Calculated properties

Compound	Symmetry	Functional	Frequency of the lowest Γ-point optical mode (negative values denote imaginary frequencies) [cm⁻¹]
Na3RbAg2Bi2	No. 6	LC-ωPBE	47.00